Simulation summary

We ran DD-PBE0 on HSE06 geometries on an Al_La center in A-type La2O3 (charge +1, spin 1/2, about Cs symmetry, nucleus: La with 7 O at 2.35 to 2.77 Å, 4.98 Å from the atom with the most spin, mean of 2 alike) (remark: the isotropic part lacks core polarization) and found that its isotropic ¹³⁹La hyperfine coupling a is 1.93 MHz and its axial ¹³⁹La hyperfine coupling b (A∥ = a + 2b) is 0.64 MHz.